## hexagonal ZnO (P63mc) with I substituting for 6.25% of the O atoms (2.6×10²¹ cm⁻³), periodically doped with neutral impurities, r2SCAN cell parameters from before doping, excluding SOC
HSE06 on r2SCAN geometries results
remark: not checked against measurements; the valence band edge is ill-defined
computed mean energy of the I p level in the gap (above the valence band edge): 0.13 eV
computed bottom of the I p level in the gap (above the valence band edge): 0.06 eV
computed top of the I p level in the gap (above the valence band edge): 0.32 eV
filling of the I p level in the gap: 100 %
share on I of the I p level in the gap: 33 %